Computed values

Formula & Symmetry & System & Method & Remark & Result & experiment \\
\hline
fcc Ir Σ3(111)[1-10] symmetric tilt GB (coherent twin) with Al solute & - & substitutional at Ir site, 3.12 solute atoms/nm² & PBEsol + spin-orbit coupling + Landauer transport & the same calculation in r2SCAN missed its lab check on pure metals' clean boundaries; may not be converged & solute contribution to the specific grain boundary resistance 0.278 fΩ m²; specific resistance 0.416 fΩ m²; ⟨R⟩, average electron reflection probability 43.0 %; specific Landauer conductance (per unit area) 1.035 ×10¹⁵ S/m² & - \\
amorphous SiO2 with 4.1 OH per nm², carrying the product of O-H* + Ru(EtCp)(dmpd) → O-Ru(EtCp)* + Hdmpd & - & reaction Ru(EtCp)* + H2 → RuH(EtCp)* + H* (with that H on an atom that held the fragment), in-plane cell area 1.45 nm², pressure of the gas 10 Pa & transition-state theory on optB88-vdW//r2SCAN+rVV10 & not checked against measurements; one patch of a glass that a learned potential made; the precursor's own reaction is doubtful; the reference surface isn't in its lowest form; the reference surface relaxed to a lower form; the slab has a lower form & log k (base 10, k in s⁻¹) for the surface reaction from the adsorbed state at 250 °C 4.4 & - \\
gas-phase reaction PH2(vinyl) → PH3 + C2H2 & - & - & ωB97M(2)//PBE0-D3(BJ) & not checked against measurements & one-step activation enthalpy at 298 K 325.0 kJ mol⁻¹ & - \\
post-reactive complex for Ga(C2H5)3 + Si2H6 → GaH(C2H5)2 + CH3CH2SiH2SiH3 (ligand exchange, gas phase) & - & total electron spin 0 & PBE0-D3(BJ)//ωB97X-D3(BJ) & not checked against measurements & ΔH(298 K) relative to separated reactants -40.8 kJ mol⁻¹ & - \\
ilmenite-type KTaO3 & - & stress-free, space group R-3 & HSE06 on r2SCAN+rVV10 geometries & not checked against measurements; the ilmenite-type cell's phonons weren't tested & theoretical energy band gap 6.27 eV & - \\
amorphous indium gallium zinc oxide with an atomic ratio of In:Ga:Zn = 4:2:3 & - & Ga atom (bonded to 4 O at 1.84 to 1.89 Å), non-defective cell, melt-quench realization 1 & HSE06 on r2SCAN geometries & such values missed their lab check; a learned potential made the glass & quadrupole interaction constant C_Q of the ⁷¹Ga nucleus -18.6 MHz & - \\
H-covered Si(001)-2×1, with one Sn atom just under the site & - & reaction H* + H* → H2(g) (recombinative desorption) at neighbouring atoms of two dimers in one row (Si-H and Si-H), 2.36 nm² cell & RPBE//r2SCAN+rVV10 & r2SCAN+rVV10 missed its lab check on barriers & forward activation energy 2.13 eV; reverse reaction barrier relative to the adsorbed product state 0.01 eV; Ea,overall incl. desorption (largest energy increase from any state to a later one) 2.13 eV & - \\
amorphous In2O3 (a-In2O3) & - & O atom (bonded to 4 In; 3.53 Å from the defect) at interstitial H (charge +1; as a hydroxyl; nearest metals In at 2.5 Å, In at 2.5 Å, In at 2.7 Å, In at 2.8 Å and In at 2.9 Å) & LAK on r2SCAN geometries & such values missed their lab check; a learned potential made the glass & ¹⁷O NMR quadrupolar coupling parameter C_Q 1.72 MHz & - \\
amorphous Ga2O3 (a-Ga2O3) & - & Ga atom (bonded to 5 O; 3.19 Å from the defect) at interstitial H (charge -1; as H on metal; nearest metals Ga at 1.6 Å, Ga at 2.8 Å, Ga at 2.9 Å, Ga at 3.0 Å and Ga at 3.2 Å) & r2SCAN & such values missed their lab check; a learned potential made the glass; usually not the lowest form at this charge & quadrupole interaction constant C_Q of the ⁷¹Ga nucleus -11.3 MHz; quadrupolar asymmetry 0.13 & - \\
MoSi2 & I4/mmm & (001) surface, outer planes as cut: Si/Mo/Si/Si at depths of 0.0/1.3/2.6/3.9 Å, axes: 3.2 × 3.2 × 7.9 Å & RPBE//rev-vdW-DF2 & not checked against measurements & electron work function 4.42 eV & MoSi2 (I4/mmm): work function = 4.73 eV \\
amorphous In-Ga-Zn oxide (In:Ga:Zn = 3:1:2) & - & In atom (neighbours O at 2.13, 2.13, 2.20, 2.24, 2.25 and 2.26 Å; nearest metal Zn at 2.92 Å; 3.12 Å from the defect) at interstitial H (charge 0; as H on metal; nearest metals In at 2.4 Å, Zn at 2.7 Å, Zn at 2.8 Å, Zn at 3.0 Å and In at 3.1 Å) & HSE06 on r2SCAN geometries & a learned potential made the glass; the structure isn't a minimum in HSE06; this form is never the stable one in HSE06 & s-projected atomic spin population (PAW sphere) -0.001 electrons; p-orbital spin population in the atom's PAW sphere -0.001 electrons; on-site d spin population (PAW sphere) 0.000 electrons & - \\
BN & #216 & As_N at the (111) intrinsic stacking fault, in the q = 0 charge state & r2SCAN & - & arsenic Bader net charge at the nearest site to the fault plane -1.00 e; distance between arsenic and its closest atom, for As on the site nearest the fault plane 1.822 Å; arsenic Bader net charge away from the fault (bulk-like site) -1.06 e; nearest-neighbor distance of As far from the fault 1.816 Å; defect relaxation volume away from the fault, in the bulk-like region 13.5 Å³ & - \\
MoO(OH)* dissociation to MoO* + OH* on β-Mo2N(001) (Mo/N termination) & - & - & harmonic transition-state theory on r2SCAN+rVV10//rev-vdW-DF2 & the same calculation in rev-vdW-DF2 missed its lab check on barriers & log10 of the rate constant of the forward reaction in s⁻¹ at 200 °C -3.7; log10 of the rate constant of the forward reaction in s⁻¹ at 300 °C -0.8; log10 of the rate constant of the forward reaction in s⁻¹ at 400 °C 1.2; log10 of the backward rate constant in site⁻¹ s⁻¹ at 300 °C and unit coverages 12.0 & - \\
a shorted capacitor of polar (Pca21) Hf0.5Zr0.5O2 (001) between Ti-ended TiN(111) electrodes & - & 8 cation planes thick, ordered alloy, rock-salt TiN strained to fit the film, abrupt single-domain model, polarization counted from cubic fluorite, with 1/2 F added for each outermost cation at its top interface, polarized toward the top interface, planes counted from the interface that the polarization points away from & r2SCAN+rVV10 & not checked against measurements & PDOS of cation plane 7 at the Fermi level 0.032 per eV per cation; PDOS of cation plane 8 at the Fermi level 0.19 per eV per cation & - \\
reaction Ru(acac)3* + O* → Ru(acac)2* + CH3C(O)2CHC(CH3)O* on Ru(10-11) & - & acac: acetylacetonate & rev-vdW-DF2 & this method puts whole depositions too far uphill; close to its periodic image, so may depend on the cell's size & reaction energy for separately adsorbed reactants and products 0.18 eV & - \\
initially bare Cu(100), after adsorbing 11.8 H per nm² & - & removal of one surface atom as Cu(g), 1.01 nm² cell & rev-vdW-DF2//r2SCAN+rVV10 & not checked against measurements; an upper bound & removal energy at the easiest site found, with any ligands taken from the surface 3.82 eV & - \\
zircon (ZrSiO4) & - & N replacing O (N_O), lowest-energy configuration for each charge state & DD-r2SCAN & not checked against measurements & lowest principal value of the elastic dipole tensor for q = -1, EF = E_VBM (positive = expansive) 3.4 eV; elastic dipole P_mid (intermediate eigenvalue, positive for outward expansion of the crystal), charge -1, EF = VBM 4.5 eV; largest principal value of the elastic dipole tensor in charge state -1 with the Fermi level at the VBM (positive for lattice expansion) 7.7 eV & - \\
the gas-phase dissociation SbOCl3 → SbCl3 + O & - & - & ωB97M-V//ωB97X-D3(BJ) & not checked against measurements & bond dissociation energy at 0 K 2.18 eV & - \\
vapor-phase elimination of atomic I from GeBr2I to give GeBr2 & - & - & r2SCAN-D4//ωB97X-D3(BJ) & not checked against measurements & bond dissociation energy at 0 K 1.08 eV & - \\
two CsCl-type RuSi(110) crystals separated by 7 atomic planes of rock-salt TiN(111) with N termination & - & layers named in order from the bottom, domain matching 7:11:7 in surface cells, strain within 2.6%, close-packed rows offset in azimuth by 17° then 17° relative to the preceding layer & r2SCAN & an idealized interface & interlayer distance between the lower RuSi and TiN 1.79 Å; shortest Si-N contact at the bottom TiN-on-RuSi interface 1.73 Å; shortest Si-Ti contact at the bottom TiN-on-RuSi interface 2.97 Å; shortest Ru-N contact at the bottom TiN-on-RuSi interface 2.07 Å; shortest Ru-Ti contact at the bottom TiN-on-RuSi interface 2.83 Å & - \\
the gas-phase dissociative electron attachment e⁻ + NbO2(OH) → NbO(OH) + O⁻ & - & - & r2SCAN-D4//ωB97X-D3(BJ) & not checked against measurements & Eth (thermochemical, 0 K) 5.36 eV & - \\
bare, unpassivated NiSi(010) (space group No. 62, Pnma setting, b shortest) & - & C atom (in CH3Cl2Si; bonded to 3 H and Si) of reacted SiMeCl3 (split into CH3Cl2Si (on Ni and Si) and Cl (on Si)), adsorption density 0.89 nm⁻² & RPBE ΔSCF on r2SCAN+rVV10 geometries & its lab check passed, but had no case like this; the thin slab distorts; the surface is metastable, as it has a lower form; other products may be lower & C 1s XPS peak position on a Fermi-referenced binding-energy scale calibrated with one measured line 284.34 eV & - \\
aqueous cleavage of the Si-O bond of SiF2-O in the ring SiF2O(SiH2O)3 (a cluster model of SiO2) by HF with H3O⁺ & - & 3 extra explicit H2O, [preassociated etchant] = 1 M, associative mechanism & PBE0-D3(BJ)/SMD//B3LYP-D4 & this method missed its lab check; in ωB97M-V/SMD it lies below a neighboring minimum, so is no barrier from that side & relative free energy of the second transition structure (H transfer) at 25 °C, with the sum of the isolated reactants set to zero 50.1 kJ mol⁻¹; Gibbs free energy of TS3 (Si-O bond cleavage) relative to the separated reactants at 25 °C 52.7 kJ mol⁻¹ & - \\
bare TiN(100) & - & reaction Ru(tmm)(CO)3 → Ru(tmm)(CO)2* + CO* (Ru(tmm)(CO)3 = tricarbonyl(trimethylenemethane)ruthenium) at a full inhibitor layer of thiophene (bound by thiophene → C4H3S* + ½ H2; 3.9 per nm²), less one molecule per cell,, 1.78 nm² cell, gas at 10 Pa & transition-state theory on rev-vdW-DF2//r2SCAN+rVV10 & not checked against measurements; no saddle was found; the product can fall back, so it assumes a further step that takes 1 s; the products lie above the transition state; with estimated vibrations & base-10 logarithm of the per-site net rate in s⁻¹ at 150 °C, assuming no competing reactions -16.1; base-10 logarithm of the per-site net rate in s⁻¹ at 250 °C, assuming no competing reactions -15.6; base-10 logarithm of the per-site net rate in s⁻¹ at 350 °C, assuming no competing reactions -15.2 & - \\